r²SCAN predicts that CuGaHfPd [#216] has a heat of formation of -0.52 eV/atom.